Computed values

trigonal InGa₃PSb₃ (P3m1) was studied in rVV10+SOC, where its lowest optical phonon at the zone centre (negative if imaginary) equals 26.85 cm⁻¹.
Within DFT-PBEsol, monoclinic Sr₂Ni₂Ru₂Si₃Ge (C2) (+0.75% (001) biaxial strain) is found to have a lowest optical phonon at the zone centre (negative if imaginary) of 109.4 cm⁻¹.
Within HSE06+D3(BJ), CuSiO3 (Pmma) (+1.5% uniaxial strain along [010]) (remark: not the ground state) is found to have a lowest optical phonon at the zone centre (negative if imaginary) of 46.25 cm⁻¹.
rhombohedral In₃Ga₅P₂As₆ (R3m) was studied in PET-OMAD-S (machine-learned potential), where its lowest optical phonon at the zone centre (negative if imaginary) equals 24.60 cm⁻¹.
Within PET-OMat-S (machine-learned potential), orthorhombic Ga₅AlP₄Sb₂ (Pmm2) is found to have a lowest optical phonon at the zone centre (negative if imaginary) of 50.43 cm⁻¹, a mean lattice thermal conductivity at 300 K of 14.25 W/(m K) and a mean lattice thermal conductivity at 300 K with a single isotope of each element of 14.51 W/(m K).
Within PET-MAD-S 1.6 (machine-learned potential), tetragonal Rb₂NaIrCl₆ (I4/m) is found to have a lowest optical phonon at the zone centre (negative if imaginary) of 12.95 cm⁻¹.
Within HSE12, TiPd3Au2 (Cmmm) is found to have a lowest optical phonon at the zone centre (negative if imaginary) of 82.40 cm⁻¹.
Y2AsBi (P4/nmm) was studied in DFT-PBEsol, where its lowest optical phonon at the zone centre (negative if imaginary) equals -38.31 cm⁻¹.
Within DFT-PBEsol, orthorhombic Hf₂GeTiO₈ (Cmmm) is found to have a lowest optical phonon at the zone centre (negative if imaginary) of -71.86 cm⁻¹.
Within PET-MAD-S 1.6 (machine-learned potential), tetragonal CaHfP (P4/nmm) is found to have a lowest optical phonon at the zone centre (negative if imaginary) of 131.1 cm⁻¹.
Within HSEsol, cubic PtIn₂ (Fm3̄m) (under +1.5% shear between [110] and [001]) is found to have a lowest optical phonon at the zone centre (negative if imaginary) of 141.2 cm⁻¹.
rhombohedral Pb₂CdSn₂S₅ (R3̄m) was studied in PET-OMat-S (machine-learned potential), where its lowest optical phonon at the zone centre (negative if imaginary) equals 29.95 cm⁻¹.
orthorhombic BaHN (Pnma) was studied in PET-MAD-S 1.6 (machine-learned potential), where its lowest optical phonon at the zone centre (negative if imaginary) equals 41.18 cm⁻¹.
Within rVV10, rhombohedral Bi₂SSe₂ (R3̄m) is found to have a lowest optical phonon at the zone centre (negative if imaginary) of 38.48 cm⁻¹, a mean lattice thermal conductivity at 300 K of 2.171 W/(m K), a lattice thermal conductivity across the c axis at 300 K of 2.712 W/(m K), a lattice thermal conductivity along the c axis at 300 K of 1.090 W/(m K) and a mean lattice thermal conductivity at 300 K with a single isotope of each element of 2.180 W/(m K).
Within r2SCAN+D3(BJ), LaFBr2 (P63/mmc) (+0.75% uniaxial strain along [11-20]) is found to have a lowest optical phonon at the zone centre (negative if imaginary) of 17.22 cm⁻¹.
Cu2SiS3 (Imm2) (on the lattice of Cu2GeS3) was studied in DFT-r2SCAN, where its lowest optical phonon at the zone centre (negative if imaginary) equals 74.05 cm⁻¹.
orthorhombic BaCaSn₂O₆ (Imm2) was studied in r2SCAN+D3(BJ), where its lowest optical phonon at the zone centre (negative if imaginary) equals -84.87 cm⁻¹, its mean electronic relative permittivity equals 4.141 and its long-wavelength refractive index (mean over directions) equals 2.035.
Within DFT-PBEsol, cubic V₆In₂N (Fm3̄m) is found to have a lowest optical phonon at the zone centre (negative if imaginary) of 108.5 cm⁻¹.
Within DFT-HSE06, monoclinic Sc₃Se₂S₂ (C2/m) (+1% (001) biaxial strain) is found to have a lowest optical phonon at the zone centre (negative if imaginary) of 101.3 cm⁻¹.
Within rVV10, trigonal Hf₂ZrSe₄Te₂ (P3m1) (at 2 GPa) is found to have a lowest optical phonon at the zone centre (negative if imaginary) of 23.12 cm⁻¹.
chalcopyrite ZnSnAs2 (I-42d) (-0.8% uniaxial strain along [001]) was studied in DFT-HSE06, where its lowest optical phonon at the zone centre (negative if imaginary) equals 66.03 cm⁻¹.
tetragonal Ag₃Cu (I4/mmm) was studied in PET-OMat-S (machine-learned potential), where its lowest optical phonon at the zone centre (negative if imaginary) equals 97.21 cm⁻¹.
Within DFT-r2SCAN, triclinic Ca₂AsP₇ (P1) is found to have a lowest optical phonon at the zone centre (negative if imaginary) of 77.42 cm⁻¹.
Within Stillinger-Weber (force field), trigonal Hg₄Zn₂S₃Se₃ (P3m1) ((0001) biaxial strain, ε∥ = -2.25%, ε⊥ = 0) is found to have a lowest optical phonon at the zone centre (negative if imaginary) of 26.93 cm⁻¹.